Calculated properties

formula & space group & case & method & remark & energy of substitution [eV] \\
\hline
β-yttrium pyrosilicate & - & Sb at the Si position, 1/6 substitution & PET-OMat-S (machine-learned potential) & - & 6.3 \\
HfZrTiN3 & P3m1 & P substituting for N (next to 3 Ti and 3 Zr), 1 in 12 & LAK & doubtful: it includes the strain energy of another functional's geometry & 3.0 \\
AlGaInP3 & P3m1 & Cd at the In position, biaxially strained by +1% in the ordered crystal's own (0001) plane, 1 out of 4 & SevenNet-l3i5 (machine-learned potential) & - & 0.6 \\
As2Ga4PSb & R3m & Te at the Sb position, 1/4 substitution & r2SCAN+D3(BJ) & doubtful: it includes the strain energy of another functional's geometry & 0.3 \\